Q: What does MS-PBEl give for Ag2CdSiSe4 in Pmn21?
A: The mean electron effective mass is 0.12 electron masses.

Task: estimate the SG4 result for tetragonal ordered Sr₀.₅Ca₀.₅MoO₄ in I-4.
Answer: mean electron effective mass 2.65 electron masses

Task: estimate the DFT-PBEsol result for tetragonal ordered Al₀.₈In₀.₂P₀.₈Sb₀.₂ in I-4 (remark: doubtful).
Answer: mean electron effective mass 0.33 electron masses

Task: estimate the DFT-PBEsol result for orthorhombic BaCa₂ZnO₄ in Cmmm.
Answer: mean electron effective mass 0.67 electron masses